orthorhombic As2Si by r2SCAN+rVV10 -> maximum zone-center phonon frequency without the nonanalytic correction 445 cm-1, position of the strongest IR band 378 cm-1, strongest IR peak intensity normalized to the sum of all IR intensities 41 %, integrated intensity of the strongest infrared band 124 km/mol per formula unit, volume-normalised total infrared band strength 4.31 km/mol per Å³
LaNdO2Te [I4mm] by HSE06 -> V/N 22 Å³/atom
SrAg2GeS4 [I-42m] by HSE06 -> calculated smallest direct gap 1.92 eV
HfTiRu2 [Fm-3m] by r2SCAN -> net magnetization 0.0 μ_B/atom
HgRa2Sn [Pmma] by r2SCAN -> phonon MFP at 50% of cumulative κL at 300 K from the Boltzmann transport equation with r2SCAN 5.5 nm, four-phonon scattering rate of heat-carrying phonons normalized to their total rate at 300 K (Boltzmann equation, r2SCAN functional) 18.2 %
ZnSn2O5 [Pmn21], temperature: 300 by r2SCAN -> lattice thermal conductivity κL in the c direction at 300 K from the phonon BTE with the r2SCAN functional 14.74 W/mK
C5Nb4V [I4/m] by r2SCAN -> max. atomic moment 0.99 μB, magnetisation μ0M 0.00 T, magnitude of the spin polarisation of the Fermi-level density of states 0.00 %, energetic preference for ferromagnetism over the lowest-lying alternative ordering -61 meV per magnetic atom
CaO6SbSr2 [P2_1/c], (111)-oriented surface by r2SCAN -> work function Φ 5.8 eV
AlNa2O5Ta [Pnma] by r2SCAN -> net magnetization 0.0 μ_B/atom
AlGeSi2Te [R-3m] by r2SCAN+rVV10, without spin-orbit coupling, over all directions -> electron effective mass m* 0.45 m₀
Hg4K3RbSb4Se2Te10 [Pm] by r2SCANh -> calculated band-gap energy 1.6 eV
Br2C3Zr4 [P-3m1] by r2SCAN -> plasma frequency anisotropy ωp,mid/ωp,max along the principal axes 1, total solar absorptance of a smooth, flat surface 59 %, T_vis (daylight, 200 nm thick film) 1 %, −ε′/ε″ (555 nm) 0.00, reflectance at 555 nm 26 %, absolute reflectance anisotropy between polarizations at 555 nm 20 points